First-principles data

formula; system; functional; remark; result
amorphous SiO2 with free OH at a surface density of 1.4 groups/nm²; one impact of a neutral 25 eV Ar atom, incident along the normal, aimed at a point 0.1 Å from the highest Si atom, on a line that passes 1.28 Å from O at the top and 1.96 Å from H 0.1 Å above the top, slab at 0 K; r2SCAN molecular dynamics; "not checked against measurements; the total energy wasn't well conserved; one trajectory, not a mean; a learned potential made the glass"; "kinetic energy of the reflected argon atom 3.37 eV; percentage of initial kinetic energy retained by the reflected argon 13.5 %"
free sheet of graphene; one impact of a neutral 25 eV Ar atom, incident along the normal, aimed at a point 0.1 Å from the middle of the widest gap between the top atoms, on a line that passes 1.32 Å from C at the top and 1.36 Å from C at the top, slab at 0 K; r2SCAN molecular dynamics; "not checked against measurements; one trajectory, not a mean"; "kinetic energy of the reflected argon atom 1.69 eV; percentage of initial kinetic energy retained by the reflected argon 6.7 %; final polar angle of the scattered Ar atom relative to the surface normal 3 deg; scattering angle of reflected Ar relative to the incident direction 177 deg"
bare Si0.5Ge0.5(100)-p(2×2) with asymmetric dimers; one impact of a neutral 35 eV Ar atom, incident along the normal, aimed at a point 0.1 Å from the highest atom, which is Ge, on a line that passes 0.09 Å from Ge at the top and 1.84 Å from Ge 1.7 Å below the top, slab at 0 K; r2SCAN molecular dynamics; "not checked against measurements; the slab is thin for this impact; one trajectory, not a mean"; "kinetic energy of the reflected argon atom 2.79 eV; percentage of initial kinetic energy retained by the reflected argon 8.0 %; final polar angle of the scattered Ar atom relative to the surface normal 21 deg; scattering angle of reflected Ar relative to the incident direction 159 deg"
clean MgO(100) surface; one impact of a neutral 35 eV Ar atom, normal incidence, aimed 0.1 Å from the highest atom (O), path passing 0.09 Å from O at the top and 0.10 Å from Mg 2.1 Å below the top, slab at 0 K; r2SCAN molecular dynamics; "not checked against measurements; the total energy wasn't well conserved; one trajectory, not a mean"; "kinetic energy of the reflected argon atom 5.36 eV; percentage of initial kinetic energy retained by the reflected argon 15.3 %"
hydroxylated monoclinic HfO2(001), with 7.6 bridging OH per nm², after adding 7.6 HF per nm²; one impact of a neutral 50 eV Ar atom, incident along the normal, aimed at a point 0.1 Å from the highest Hf atom, on a line that passes 0.70 Å from F at the top and 1.99 Å from H at the top, slab at 0 K; r2SCAN molecular dynamics; "not checked against measurements; the total energy wasn't well conserved; one trajectory, not a mean"; "kinetic energy of the reflected argon atom 7.03 eV; percentage of initial kinetic energy retained by the reflected argon 14.1 %; kinetic energy of the HF ejected from the front 4.24 eV; rotational and vibrational kinetic energy of the HF ejected from the front (as it comes clear) 0.19 eV; kinetic energy of the H2O ejected from the front 0.33 eV; rotational and vibrational kinetic energy of the H2O ejected from the front (as it comes clear, the lower of its 2 distinct values) 0.10 eV"
β-Si3N4(0001) (clean, reconstructed surface); one impact of a neutral 35 eV Ar atom, 0 K slab, normal-incidence trajectory whose line lies 1.78 Å from N 0.8 Å under the top and 0.46 Å from Si 1.9 Å under the top; r2SCAN molecular dynamics; "not checked against measurements; one trajectory, not a mean"; "kinetic energy of the reflected argon atom 3.90 eV; percentage of initial kinetic energy retained by the reflected argon 11.1 %; final polar angle of the scattered Ar atom relative to the surface normal 8 deg; scattering angle of reflected Ar relative to the incident direction 172 deg"